DFT results

With DFT-r2SCAN, we obtain for fluorine at the Σ5 (310)[001] symmetric tilt grain boundary in fcc copper (substituting on the most compressed Cu site, one solute atom per 0.81 nm²) (remark: this method missed its lab check) an energy of the segregated solute minus that of the solute on a substitutional site in bulk Cu of -0.66 eV.